Computed values

| formula | symmetry | system | functional | remark | result |
|---|---|---|---|---|---|
| m-HfO2 | - | Se atom occupying an O lattice site, oxygen site having 4 hafnium neighbours, mean distance 2.20 Å, excess of spin-up over spin-down worth 1 μB at charge +5 and 0 μB at charge +4 | DD-r2SCAN | it has rearranged away from the named sites; one charge is never the lowest (negative U); an unsure charge correction; such values missed their lab check | relaxation energy in charge state +5, from the equilibrium geometry of charge state +4 0.86 eV; S_HR in charge state +5, from the geometry of charge state +4 25; effective vibrational quantum ħΩ at charge +5 along the generalized coordinate Q between charge states +5 and +4 27 meV; relaxation energy in charge state +4, from the equilibrium geometry of charge state +5 0.99 eV; S_HR in charge state +4, from the geometry of charge state +5 28; effective vibrational quantum ħΩ at charge +4 along the generalized coordinate Q between charge states +5 and +4 29 meV |
| InGaZnO4 | P2/m | Mn on Ga's site, with its cations ordered, net spin 4 μB at charge 0 and 5 μB at charge -1 | DD-r2SCAN | such values missed their lab check | relaxation energy in charge state 0, from the equilibrium geometry of charge state -1 1.50 eV; S_HR in charge state 0, from the geometry of charge state -1 32; effective vibrational quantum ħΩ at charge 0 along the generalized coordinate Q between charge states 0 and -1 43 meV; relaxation energy in charge state -1, from the equilibrium geometry of charge state 0 1.51 eV; S_HR in charge state -1, from the geometry of charge state 0 39; effective vibrational quantum ħΩ at charge -1 along the generalized coordinate Q between charge states 0 and -1 36 meV |
| low quartz (SiO2) | - | vacant Si site, net magnetization 1 μB (q = -1), 0 μB (q = -2), metastable geometry for q = -1 | HISS | one charge is never the lowest (negative U); such values missed their lab check | relaxation energy in charge state -1, from the equilibrium geometry of charge state -2 1.42 eV; S_HR in charge state -1, from the geometry of charge state -2 30; effective vibrational quantum ħΩ at charge -1 along the generalized coordinate Q between charge states -1 and -2 39 meV; relaxation energy in charge state -2, from the equilibrium geometry of charge state -1 1.46 eV; S_HR in charge state -2, from the geometry of charge state -1 29; effective vibrational quantum ħΩ at charge -2 along the generalized coordinate Q between charge states -1 and -2 43 meV |
| diamond cubic Si | Fd-3m | interstitial Mn, net spin 4 μB at charge +1 and 3 μB at charge 0 | r2SCAN meta-GGA | such values missed their lab check | relaxation energy in charge state +1, from the equilibrium geometry of charge state 0 0.07 eV; S_HR in charge state +1, from the geometry of charge state 0 3.4; effective vibrational quantum ħΩ at charge +1 along the generalized coordinate Q between charge states +1 and 0 22 meV; relaxation energy in charge state 0, from the equilibrium geometry of charge state +1 0.07 eV; S_HR in charge state 0, from the geometry of charge state +1 3.2; effective vibrational quantum ħΩ at charge 0 along the generalized coordinate Q between charge states +1 and 0 22 meV |
| beta-Si3N4 | - | Re atom occupying a Si lattice site, net magnetization 0 μB (q = -1), 1 μB (q = -2), metastable geometry for q = -2 | DD-r2SCAN | one charge is never the lowest (negative U); such values missed their lab check | relaxation energy in charge state -1, from the equilibrium geometry of charge state -2 1.03 eV; S_HR in charge state -1, from the geometry of charge state -2 34; effective vibrational quantum ħΩ at charge -1 along the generalized coordinate Q between charge states -1 and -2 25 meV; relaxation energy in charge state -2, from the equilibrium geometry of charge state -1 0.83 eV; S_HR in charge state -2, from the geometry of charge state -1 29; effective vibrational quantum ħΩ at charge -2 along the generalized coordinate Q between charge states -1 and -2 23 meV |
| 4H-SiC | - | vacancy-Cl pair (Va_C–Cl_C), h-site C next to h-site C, N↑ − N↓ equivalent to 1 μB with defect charge 0 and 0 μB with defect charge -1 | HSE06 hybrid DFT | such values missed their lab check | relaxation energy in charge state 0, from the equilibrium geometry of charge state -1 0.54 eV; S_HR in charge state 0, from the geometry of charge state -1 8.8; effective vibrational quantum ħΩ at charge 0 along the generalized coordinate Q between charge states 0 and -1 57 meV; relaxation energy in charge state -1, from the equilibrium geometry of charge state 0 0.41 eV; S_HR in charge state -1, from the geometry of charge state 0 6.2; effective vibrational quantum ħΩ at charge -1 along the generalized coordinate Q between charge states 0 and -1 59 meV |
| diamond-cubic Ge | - | interstitial Ti atom, N↑ − N↓ equivalent to 2 μB at q = +2 and 3 μB at q = +1 | HISS | such values missed their lab check | relaxation energy in charge state +2, from the equilibrium geometry of charge state +1 0.05 eV; S_HR in charge state +2, from the geometry of charge state +1 3.4; effective vibrational quantum ħΩ at charge +2 along the generalized coordinate Q between charge states +2 and +1 16 meV; relaxation energy in charge state +1, from the equilibrium geometry of charge state +2 0.05 eV; S_HR in charge state +1, from the geometry of charge state +2 3.3; effective vibrational quantum ħΩ at charge +1 along the generalized coordinate Q between charge states +2 and +1 16 meV |
| sapphire (Al2O3) | - | P atom occupying an O lattice site, N↑ − N↓ equivalent to 0 μB at q = +5 and 1 μB at q = +4 | HSE06 hybrid DFT | it has rearranged away from the named sites; an unsure charge correction; such values missed their lab check | relaxation energy in charge state +5, from the equilibrium geometry of charge state +4 1.37 eV; S_HR in charge state +5, from the geometry of charge state +4 21; effective vibrational quantum ħΩ at charge +5 along the generalized coordinate Q between charge states +5 and +4 56 meV; relaxation energy in charge state +4, from the equilibrium geometry of charge state +5 1.31 eV; S_HR in charge state +4, from the geometry of charge state +5 19; effective vibrational quantum ħΩ at charge +4 along the generalized coordinate Q between charge states +5 and +4 58 meV |
| wurtzite GaN | P63mc | interstitial W, net spin 1 μB at charge +1 and 0 μB at charge 0 | HSE06 hybrid DFT | the same atoms are lower as another defect; such values missed their lab check | relaxation energy in charge state +1, from the equilibrium geometry of charge state 0 0.53 eV; S_HR in charge state +1, from the geometry of charge state 0 17; effective vibrational quantum ħΩ at charge +1 along the generalized coordinate Q between charge states +1 and 0 25 meV; relaxation energy in charge state 0, from the equilibrium geometry of charge state +1 0.54 eV; S_HR in charge state 0, from the geometry of charge state +1 18; effective vibrational quantum ħΩ at charge 0 along the generalized coordinate Q between charge states +1 and 0 25 meV |